DFT results

Si: the Si(001) surface with 3 F added, structure 6307ec by PBEsol → energy from the start -2.00 eV